Cu3Au-type TiIr3 / HSEsol / mean density of states in a window of roughly ±0.4 eV centred on EF 0.499 states/eV per atom
zirconium titanium nitride ZrTi3N4 (Pmmm, No. 47), Hf substituting for Ti (Hf_Ti) (site 1 of 2), 1 in 12 / DFT-r2SCAN / mean density of states in a window of roughly ±0.4 eV centred on EF 0.388 states/eV per atom
Zr8Sn2C4SbAs (Imm2, No. 44) / DFT-PBEsol / mean density of states in a window of roughly ±0.4 eV centred on EF 0.411 states/eV per atom / energy relative to the composition-weighted average of Zr4SnC2Sb and Zr4SnC2As in their P-6m2 forms 17.23 meV/atom
barium titanium indium oxide Ba3Ti2InO9 (P-3m1, No. 164), neutral native Ti interstitial (Ti_i), 30-atom cell / MS0 / mean density of states in a window of roughly ±0.4 eV centred on EF 0.011 states/eV per atom / total spin moment ms of the cell 0.000 μ_B / largest atomic spin magnetic moment 0.000 μ_B
intermetallic Ag2Al (P4/nmm, No. 129), Cu substituting for Ag (Cu_Ag) (next to 12 Ag), 1 in 16 / DFT-r2SCAN (remark: doubtful) / mean density of states in a window of roughly ±0.4 eV centred on EF 0.352 states/eV per atom
pentaniobium trisilicide (Nb5Si3) (Fmmm, No. 69), Ga substituting for Si (Ga_Si) (9-fold site), 1 in 12 / DFT-r2SCAN / mean density of states in a window of roughly ±0.4 eV centred on EF 0.363 states/eV per atom
purple plague (gold dialuminide), Na substituting for Al (Na_Al), 6.25% Na / r2SCAN+SOC / mean density of states in a window of roughly ±0.4 eV centred on EF 0.309 states/eV per atom
intermetallic YPb3 (Pm-3m, No. 221), Ca substituting for Y (Ca_Y), 25% Ca / DFT-PBEsol / mean density of states in a window of roughly ±0.4 eV centred on EF 0.522 states/eV per atom
intermetallic BaFe2Ga5 (C2/m, No. 12) / DFT-PBEsol / mean density of states in a window of roughly ±0.4 eV centred on EF 0.820 states/eV per atom / near-EF spin polarization -31.41 % / largest atomic spin magnetic moment 1.096 μ_B
intermetallic Mn3Ir2Pt10Ga (P4mm, No. 99), middle pair / DFT-HSE06 / mean density of states in a window of roughly ±0.4 eV centred on EF 0.493 states/eV per atom / near-EF spin polarization 11.37 % / total spin moment ms of the cell 13.91 μ_B / largest atomic spin magnetic moment 4.350 μ_B
Nb8AsP7 (Amm2, No. 38), Bi substituting for P (Bi_P) (site 3 of 5), 1 in 14 / DFT-r2SCAN / mean density of states in a window of roughly ±0.4 eV centred on EF 0.269 states/eV per atom
La2Nb2O5S2 (I4/mmm), N substituting for O (4-fold site), 20% N / DFT (LDA) / mean density of states in a window of roughly ±0.4 eV centred on EF 0.265 states/eV per atom